Calculated properties

According to r2SCAN+rVV10, a (001) slab of orthorhombic HgCuTeI in Pmma has a surface energy γ of 0.26 J m⁻².

According to r2SCAN+U ΔSCF, scaled to measurement, Ba2MgS3 in Pnma has an estimated energy of the first Ce³⁺ 4f–5d absorption band of 3.02 eV.

According to r²SCAN, hexagonal zirconium nitride Zr9N10 in P63/mmc has a mean atomic volume of 12.2 A^3/atom.

According to r2SCAN+rVV10, InBrF2 in Cc has a density ρ of 5.23 g/cm3, an E_hull (compound itself excluded from the hull) of 92 meV atom⁻¹ and an E_coh of 3.59 eV atom⁻¹.

According to r2SCAN+rVV10, Ba9Ga8C48 in P-6m2 has a ΔH_f of -0.19 eV atom⁻¹.

At the r²SCAN level, a (010) slab of orthorhombic Zr2IrAu3 intermetallic in Amm2 shows a surface energy γ of 1.39 J m⁻².

At the r2SCAN+U level, CuTaO3 in R-3c shows a net spin moment of 0.00 μB per atom.

At the r²SCAN level, rhombohedral zirconium gallium nitride Zr3Ga2N2 in R-3m (slab: large) (remark: −2.59 eV on another face) shows a CO adsorption energy using the regularized-restored SCAN (r²SCAN) functional of -0.59 eV.

According to r²SCAN, hexagonal thallium zirconium telluride TlZr4Te5 in P-6m2 has a mean atomic volume of 26.5 A^3/atom.

At the r²SCAN level, monoclinic lutetium aluminum carbide Lu8Al4C9 in P2/m shows a ΔH_f of -0.49 eV atom⁻¹.

According to r²SCAN, chalcopyrite CuAlS2 in I-42d has a density ρ of 3.50 g/cm3, an E_hull (compound itself excluded from the hull) of -64 meV atom⁻¹ and an E_coh of 4.32 eV atom⁻¹. When it is measured, the density is 3.47 g/cm³ (chalcopyrite).

At the r2SCAN+D4 level, monoclinic LiBiO4H2 in P21/c shows a calculated band gap of 1.34 eV.